Calculated properties

With r2SCAN, we obtain for RuAl (Pm-3m) (in compression along [110], other stresses relaxed) (remark: run without spin, though a magnetic state lies lower at the highest stress) a [001] lateral strain at a longitudinal compressive strain of 0.8% of 0.3 %, a [001] lateral strain at a longitudinal compressive strain of 2% of 0.8 %, a [001] lateral strain at a longitudinal compressive strain of 4% of 1.8 %, a [001] lateral strain at a longitudinal compressive strain of 6% of 2.8 %, a [001] lateral strain at a longitudinal compressive strain of 8% of 4.0 % and a [001] lateral strain at a longitudinal compressive strain of 10% of 5.4 %.